Calculated properties

PBEsol gives the (101) surface of BaCaPb (space group P4/nmm) (13.3 Å film) a surface energy of 0.80 J/m^2.
r2SCAN predicts that a (10-11)-oriented hexagonal HfB<sub>2</sub> surface (14.9 Å thick film) has a surface energy of 3.06 J/m^2.